Calculated properties

| formula | system | functional | remark | result |
|---|---|---|---|---|
| densified vitreous SiO2 | one NO molecule, TS geometry at one supercell's bottleneck, ringed by 7 Si and 7 O atoms and centred 1.9 Å from the nearest atom of the empty host, with a closest N–O contact of 2.23 Å | r²SCAN+rVV10 | the glass is a bond-switching model; the search can miss sites where the gas takes an electron or reacts; a lower path may be missing | largest harmonic wavenumber of the guest species with the host immobilized 1940 1/cm; harmonic wavenumber ν̃ of the 2nd highest guest mode in a rigid glass matrix 370 1/cm; harmonic vibrational frequency of the guest's 3rd highest mode with the glass atoms frozen 310 1/cm; 4th highest harmonic frequency of the guest (host atoms fixed) 280 1/cm; 5th highest harmonic frequency of the guest (host atoms fixed) 200 1/cm |
| non-crystalline HfSiO4 | one Ne atom, most favorable site in one cell, center to nearest glass atom 2.74 Å before insertion, shortest contact after insertion 2.75 Å for Ne–O, no thermal motion | r²SCAN+rVV10 | a learned potential made the glass | largest harmonic wavenumber of the guest species with the host immobilized 120 1/cm; harmonic wavenumber ν̃ of the 2nd highest guest mode in a rigid glass matrix 100 1/cm; harmonic vibrational frequency of the guest's 3rd highest mode with the glass atoms frozen 40 1/cm |
| amorphous SiOCN with 11 at.% H (Si40O40N18C10H14 model) | one CO2 molecule, at one cell's bottleneck, in a ring of 8 Si, 2 C, 1 N and 5 O atoms, centred 1.86 Å from the nearest atom of the undisturbed glass, closest contact C to H 2.35 Å, at the transition state | r²SCAN+rVV10 | the glass is a bond-switching model; for the intact gas, which may also react with the glass | 7th highest harmonic frequency of the guest (host atoms fixed) 160 1/cm; 8th highest harmonic frequency of the guest (host atoms fixed) 120 1/cm |
| Si40O70 model of amorphous SiOₓ with x = 1.75 | one Ar atom, TS geometry at one supercell's bottleneck, ringed by 7 Si and 7 O atoms and centred 1.96 Å from the nearest atom of the empty host, with a closest Ar–O contact of 2.60 Å | r²SCAN+rVV10 | the glass is a bond-switching model | largest harmonic wavenumber of the guest species with the host immobilized 250 1/cm; harmonic wavenumber ν̃ of the 2nd highest guest mode in a rigid glass matrix 120 1/cm |